Computed values

| compound | space group | case | theory | remark | result |
|---|---|---|---|---|---|
| Ga2NAs | P3m1, No. 156 | - | r2SCAN | - | density of states N(E) averaged over approximately EF ± 0.4 eV 0.122 states/eV per atom |
| fluorite-type lutetium dihydride | - | - | LDA | - | density of states N(E) averaged over approximately EF ± 0.4 eV 0.199 states/eV per atom |
| germanium (110) | - | 6.1 Å thick hydrogen-passivated film | PBE | - | surface energy γ relative to the bulk crystal and gas-phase H2 0.324 J/m2 |
| GeSiN2O (010) | Cc, No. 9 | 11.3 Å slab | HSE06@PBE | - | CBM depth below vacuum 3.63 eV |
| WGeSi (110) | I4mm, No. 107 | 7.0 Å slab | PBE | - | N(EF) 0.615 states/eV per atom |
| ordered HfSSe0.5Te0.5 | P3m1, No. 156 | - | PBEsol | doubtful: it includes the strain energy of another functional's geometry | E_form -1.33 eV per atom |
| ordered Hf1.75Zr0.25CN | Fmm2, No. 42 | neutral hafnium-site vacancy (site 4 of 5), 32-atom supercell, referenced to the pure elements | PET-MAD-S 1.6 (machine-learned potential) | - | formation enthalpy 4.50 eV |
| ordered ZrTa0.5Nb0.5N2 | Pmm2, No. 25 | titanium substitutional on niobium, on 1 of 4 sublattice sites | PET-OMAD-S (machine-learned potential) | - | energy of substitution -0.94 eV |